{"formula": "hexagonal tungsten trioxide", "sg": "No. 191", "xc": "MACE-MPA-0 (machine-learned potential)", "elastic constant C44 [GPa]": 49.60, "Poisson's ratio (Hill average)": 0.251, "longitudinal speed of sound in a polycrystal [km/s]": 6.917, "transverse speed of sound in a polycrystal [km/s]": 3.990, "elastic Debye temperature [K]": 526.8, "measured": "WO3 (phase not stated): Debye temperature 380 K (1 to 55 K, calorimetric, heat capacity)"}